I6 Rb1 Tl1 V1 [P312] was studied in r2SCAN+U+rVV10, where its nearest neighbours (V–I) equals 2.84 Å, its nearest neighbours (Tl–I) equals 3.02 Å and its nearest neighbours (Rb–I) equals 3.57 Å.
Au1 Mg2 Pd1 [P4/mmm] was studied in r2SCAN, where its nearest neighbours (Mg–Pd) equals 2.75 Å and its nearest neighbours (Mg–Au) equals 2.82 Å.
Within r2SCAN+rVV10, At1 Ca2 Sb1 [R-3m] is found to have a nearest neighbours (Ca–Sb) of 3.09 Å and a nearest neighbours (Ca–At) of 3.51 Å.
Yb2 Zn17 [R-3m] was studied in r2SCAN, where its nearest neighbours (Zn–Zn) equals 2.52 Å and its nearest neighbours (Yb–Zn) equals 3.07 Å.
Ca2 Co1 N1 Zn1 [P4/mmm] was studied in r2SCAN, where its nearest neighbours (Co–N) equals 1.78 Å, its nearest neighbours (Ca–N) equals 2.51 Å and its nearest neighbours (Ca–Zn) equals 3.08 Å.
Within r2SCAN+rVV10, As2 Au1 Cs4 Cu1 [C2/m] is found to have a nearest neighbours (Cu–As) of 2.32 Å, a nearest neighbours (Au–As) of 2.50 Å and a nearest neighbours (Cs–Au) of 3.62 Å.
Within r2SCAN, Ti4Mo3Cu [Pmmm] is found to have a nearest neighbours (Ti–Mo) of 2.63 Å and a nearest neighbours (Ti–Cu) of 2.69 Å.
Ag1 Cu2 Pt1 [Cmmm] was studied in r2SCAN, where its nearest neighbours (Cu–Ag) equals 2.64 Å and its nearest neighbours (Pt–Cu) equals 2.64 Å.
Within r2SCAN, Au2 Ba1 Zn1 [Pnma] is found to have a nearest neighbours (Au–Zn) of 2.68 Å and a nearest neighbours (Ba–Au) of 3.28 Å.
Within r2SCAN, Au1 Mg6 Pd5 [Cmmm] is found to have a nearest neighbours (Mg–Pd) of 2.73 Å and a nearest neighbours (Mg–Au) of 2.77 Å.
Within r2SCAN, TiCu5Zn4 [P4/mmm] is found to have a nearest neighbours (Cu–Zn) of 2.51 Å and a nearest neighbours (Ti–Cu) of 2.69 Å.
Ge1 Li4 Pd2 Tl1 [P-4m2] was studied in r2SCAN, where its nearest neighbours (Li–Pd) equals 2.57 Å, its nearest neighbours (Pd–Ge) equals 2.57 Å, its nearest neighbours (Li–Li) equals 2.62 Å and its nearest neighbours (Li–Tl) equals 2.78 Å.
Within r2SCAN, Pd1 Ta3 [Cmmm] is found to have a nearest neighbours (Ta–Pd) of 2.75 Å and a nearest neighbours (Ta–Ta) of 2.82 Å.
C14H19N7 [P-1] was studied in r2SCAN+rVV10, where its nearest neighbours (C–H) equals 1.08 Å, its nearest neighbours (C–N) equals 1.33 Å and its nearest neighbours (N–N) equals 1.35 Å.
K2 Mn1 Te6 Zr2 [C2/m] was studied in r2SCAN+rVV10, where its nearest neighbours (Mn–Te) equals 2.91 Å, its nearest neighbours (Zr–Te) equals 2.91 Å and its nearest neighbours (K–Te) equals 3.46 Å.
Within r2SCAN, Ag1 Co2 Sc4 [R-3m] is found to have a nearest neighbours (Sc–Co) of 2.63 Å and a nearest neighbours (Sc–Ag) of 2.85 Å.
K3 Li1 Se6 U2 [C2/m] was studied in r2SCAN+rVV10, where its nearest neighbours (U–Se) equals 2.84 Å, its nearest neighbours (Li–Se) equals 2.93 Å and its nearest neighbours (K–Se) equals 3.23 Å.
Bi1 Fe1 O5 Zn1 [P21/c] was studied in r2SCAN+U, where its nearest neighbours (Fe–O) equals 1.92 Å, its nearest neighbours (Zn–O) equals 1.94 Å and its nearest neighbours (Bi–O) equals 2.08 Å.
Within r2SCAN, Ba1 Li2 O7 Pa2 [I4/mmm] is found to have a nearest neighbours (Pa–O) of 2.06 Å, a nearest neighbours (Li–O) of 2.22 Å and a nearest neighbours (Ba–O) of 2.94 Å.
Ir7 Si6 Ti4 [Im-3m] was studied in r2SCAN, where its nearest neighbours (Ir–Si) equals 2.45 Å and its nearest neighbours (Ti–Ir) equals 2.79 Å.
At4 Ba4 Ge1 [C2/m] was studied in r2SCAN+rVV10, where its nearest neighbours (Ba–Ge) equals 3.21 Å and its nearest neighbours (Ba–At) equals 3.59 Å.
Cl4 H1 Tl3 [Pmn21] was studied in r2SCAN+rVV10, where its nearest neighbours (H–Cl) equals 1.56 Å and its nearest neighbours (Tl–Cl) equals 2.84 Å.
C18H20 [P-1] was studied in r2SCAN+rVV10, where its nearest neighbours (C–H) equals 1.08 Å and its nearest neighbours (C–C) equals 1.39 Å.
Within r2SCAN, Cu1 Ga3 La4 [P4/mmm] is found to have a nearest neighbours (La–Cu) of 3.18 Å and a nearest neighbours (La–Ga) of 3.22 Å.
B1 Ca2 Ge2 Ir2 [C2/m] was studied in r2SCAN, where its nearest neighbours (Ir–B) equals 1.92 Å, its nearest neighbours (Ir–Ge) equals 2.47 Å and its nearest neighbours (Ca–B) equals 2.76 Å.
La5MgIn6 [Immm] was studied in r2SCAN, where its nearest neighbours (Mg–In) equals 3.10 Å and its nearest neighbours (La–In) equals 3.30 Å.
Au2 Sb1 Y1 [I4/mmm] was studied in r2SCAN, where its nearest neighbours (Au–Sb) equals 3.13 Å and its nearest neighbours (Y–Au) equals 3.13 Å.
Ag1 Cu1 Pd1 [C2/m] was studied in r2SCAN, where its nearest neighbours (Cu–Cu) equals 2.56 Å, its nearest neighbours (Pd–Cu) equals 2.60 Å and its nearest neighbours (Cu–Ag) equals 2.69 Å.
Within r2SCAN, Dy6Cu16Al7 [Fm-3m] is found to have a nearest neighbours (Cu–Al) of 2.50 Å and a nearest neighbours (Dy–Cu) of 2.90 Å.
Ta5 Ti1 [P21/m] was studied in r2SCAN, where its nearest neighbours (Ta–Ta) equals 2.81 Å and its nearest neighbours (Ti–Ta) equals 2.85 Å.
Within r2SCAN, Al1 Zn2 Zr2 [P4/mbm] is found to have a nearest neighbours (Zn–Zn) of 2.45 Å, a nearest neighbours (Zn–Al) of 2.59 Å and a nearest neighbours (Zr–Zn) of 2.79 Å.
As2 Cl1 O10 Sm5 [C2/m] was studied in r2SCAN, where its nearest neighbours (As–O) equals 1.76 Å, its nearest neighbours (Sm–O) equals 2.26 Å and its nearest neighbours (As–Cl) equals 3.18 Å.